First-principles data

a shorted capacitor of tetragonal (P4mm) BaTiO3 (001) on SrO-ended SrRuO3(001) and under Ir(001), 17 cation planes thick, ending in TiO2, cubic perovskite SrRuO3 and fcc Ir strained to fit the film, abrupt single-domain model, polarized away from the top interface, planes counted from the interface that the polarization points away from | r2SCAN+rVV10 (remark: not checked against measurements) | layer-projected DOS at the Fermi energy, cation layer 7: 4.5e-05 per eV per cation | layer-projected DOS at the Fermi energy, cation layer 8: 5.4e-07 per eV per cation | layer-projected DOS at the Fermi energy, cation layer 9: 6.2e-06 per eV per cation | layer-projected DOS at the Fermi energy, cation layer 10: 1.4e-07 per eV per cation | layer-projected DOS at the Fermi energy, cation layer 11: 1.9e-05 per eV per cation | layer-projected DOS at the Fermi energy, cation layer 12: 1.2e-06 per eV per cation